Computed values

Mo2W2S3Se5 (Cm), -1% isotropic strain within the (100) plane / r²SCAN+D3(BJ) (remark: doubtful) / CBM effective mass: 0.54 m_e